Computed values

Task: estimate the r²SCAN result for Zr substituting for Ti (site 2 of 3) in TaTi3Si4 (Pmmm) (16.7% Zr).
Answer: a 3.641 angstrom, length of lattice vector b 4.444 angstrom, unit cell dimension c 7.534 angstrom, average bond length at the dopant site (12 nearest neighbors) 2.878 angstrom and volume change per atom 2.832 %

Q: What does LDA give for an Ag-for-Zn substitution (Ag(Zn)) in zinc-blende ZnS (F-43m) (dopant: Ag, 25%)?
A: The a is 5.345 angstrom, the average bond length at the dopant site (4 nearest neighbors) is 2.403 angstrom and the volume change per atom is 3.495 %.

Task: estimate the r²SCAN result for AlNbTiC (P-6m2).
Answer: a 3.068 angstrom and unit cell dimension c 13.89 angstrom

Q: What does PBE give for a Pb-for-In substitution (Pb(In)) (site 4 of 6) in In6N5P (Cm) (1 of 18 replaced)?
A: The a is 13.59 angstrom, the length of lattice vector b is 3.689 angstrom, the unit cell dimension c is 8.759 angstrom, the average bond length at the dopant site (4 nearest neighbors) is 2.373 angstrom and the volume change per atom is 1.204 %.

Q: What does PBEsol give for GeSiO4 (C2221)?
A: The a is 7.075 angstrom, the length of lattice vector b is 7.080 angstrom, the unit cell dimension c is 7.014 angstrom, the crystallographic density D_x is 3.114 g/cc, the mean nearest-neighbour (NN) spacing is 1.649 angstrom and the mean interatomic distance between germanium and its 4 nearest neighbouring atoms is 1.742 angstrom.

Task: estimate the LDA result for a K-for-Ag substitution (K(Ag)) in AgLiCl2 (I41/amd) (1 of 8 replaced).
Answer: a 5.276 angstrom, unit cell dimension c 10.47 angstrom, average bond length at the dopant site (6 nearest neighbors) 2.804 angstrom and volume change per atom 2.662 %

Q: What does PBEsol give for a Lu-for-La substitution (Lu(La)) in AlLa3 (Pm-3m) (1 of 24 replaced)?
A: The a is 4.871 angstrom, the average bond length at the dopant site (12 nearest neighbors) is 3.400 angstrom and the volume change per atom is -0.659 %.

Task: estimate the r²SCAN+D3(BJ) result for In2TeSe (P63mc).
Answer: a 4.173 angstrom, unit cell dimension c 17.42 angstrom, crystallographic density D_x 5.516 g/cc, mean nearest-neighbour (NN) spacing 2.742 angstrom and average layer spacing d_avg 8.710 angstrom

Q: What does PBEsol give for Fe substituting for Re in hcp Re (P63/mmc) (1 in 36)?
A: The a is 2.743 angstrom, the unit cell dimension c is 4.434 angstrom, the average bond length at the dopant site (12 nearest neighbors) is 2.695 angstrom and the volume change per atom is -0.775 %.

Task: estimate the r²SCAN result for CsLi3S2 (P-3m1).
Answer: a 5.924 angstrom

Task: estimate the PBE result for ZnHg2S3 (P3m1).
Answer: a 4.099 angstrom and unit cell dimension c 10.15 angstrom

Task: estimate the PBEsol result for a Fe-for-Cu substitution (Fe(Cu)) (site 3 of 3) in Cu5Pt (P-3m1) (dopant: Fe, 5%).
Answer: a 2.616 angstrom, unit cell dimension c 12.32 angstrom, average bond length at the dopant site (12 nearest neighbors) 2.560 angstrom and volume change per atom 0.278 %

Q: What does PBEsol give for an Ag-for-Cd substitution (Ag(Cd)) in ZnCdO2 (R3m) (1 of 7 replaced)?
A: The a is 3.328 angstrom, the unit cell dimension c is 17.12 angstrom, the average bond length at the dopant site (4 nearest neighbors) is 2.186 angstrom and the volume change per atom is -0.797 %.

Task: estimate the PBE+D3(BJ) result for ZrHfS2Te2 (Pm).
Answer: a 6.486 angstrom, length of lattice vector b 3.721 angstrom and unit cell dimension c 12.74 angstrom

Task: estimate the r²SCAN result for Ti substituting for Sn (site 2 of 2) in ZrSn3O8 (Immm) (1 in 6).
Answer: a 6.401 angstrom, length of lattice vector b 6.731 angstrom, unit cell dimension c 6.769 angstrom, average bond length at the dopant site (6 nearest neighbors) 1.999 angstrom and volume change per atom -1.725 %

Q: What does r²SCAN give for an O-for-N substitution (O(N)) (site 2 of 3) in Zr3HfCN3 (R3m) (1 of 12 replaced)?
A: The a is 3.251 angstrom, the unit cell dimension c is 32.00 angstrom, the average bond length at the dopant site (6 nearest neighbors) is 2.381 angstrom and the volume change per atom is 0.112 %.

Q: What does r²SCAN give for Pt2W (Immm)?
A: The a is 2.771 angstrom, the length of lattice vector b is 3.957 angstrom and the unit cell dimension c is 8.298 angstrom.

Q: What does PBE+D3(BJ) give for an As-for-S substitution (As(S)) (site 1 of 2) in Hf3S4Se2 (P-3m1) (dopant: As, 6.25%)?
A: The a is 3.646 angstrom, the unit cell dimension c is 17.40 angstrom, the average bond length at the dopant site (3 nearest neighbors) is 2.666 angstrom and the volume change per atom is -0.748 %.

Task: estimate the PBE result for In substituting for Al (site 2 of 2) in SrCaAl4Si4 (P2/m) (25% In).
Answer: a 7.344 angstrom, length of lattice vector b 4.261 angstrom, unit cell dimension c 7.322 angstrom, average bond length at the dopant site (4 nearest neighbors) 2.671 angstrom and volume change per atom 3.718 %

Task: estimate the r²SCAN result for a Ti-for-Hf substitution (Ti(Hf)) in Cu3Au-type Rh3Hf (1 of 8 replaced).
Answer: a 3.902 angstrom, average bond length at the dopant site (12 nearest neighbors) 2.725 angstrom and volume change per atom -0.786 %

Q: What does PBEsol give for a C-for-N substitution (C(N)) (site 1 of 4) in AlGa3N4 (P3m1) (1 of 16 replaced)?
A: The a is 3.163 angstrom, the unit cell dimension c is 10.36 angstrom, the average bond length at the dopant site (4 nearest neighbors) is 1.957 angstrom and the volume change per atom is 0.788 %.

Q: What does LDA give for Pb substituting for Bi in Ag3Bi (Pm-3m) (1 in 8)?
A: The a is 4.230 angstrom, the average bond length at the dopant site (12 nearest neighbors) is 2.978 angstrom and the volume change per atom is -0.453 %.

Q: What does PBEsol give for GaInSc2O6 (R3)?
A: The a is 5.272 angstrom and the unit cell dimension c is 14.18 angstrom.

Task: estimate the r²SCAN result for Sc2GaN3 (Cmc21).
Answer: a 10.73 angstrom, length of lattice vector b 6.186 angstrom, unit cell dimension c 4.570 angstrom, crystallographic density D_x 4.414 g/cc, mean nearest-neighbour (NN) spacing 2.002 angstrom and closest atom–atom distance 1.931 angstrom